DFT results

DFT (LDA) run on ordered PdSe0.5Te0.5 (space group P-6m2) (remark: doubtful: it includes the strain energy of another functional's geometry) finished: ΔH_f = -0.3 eV/atom